We ran r2SCAN+rVV10 on F₈TaY in P2₁ and found that its mean atomic volume is 16.5 Å3/atom. When vacancy-ordered double perovskite Br₆Cs₂Sn in Fm-3m is calculated with r2SCAN+rVV10, the mean atomic volume is 34.8 Å3/atom. When HfO₄Pd in Pca2₁ is calculated with r2SCAN, the mean atomic volume is 11.3 Å3/atom. When BiFeInTe₄ in Pc is calculated with r2SCAN+rVV10, the mean atomic volume is 33.6 Å3/atom.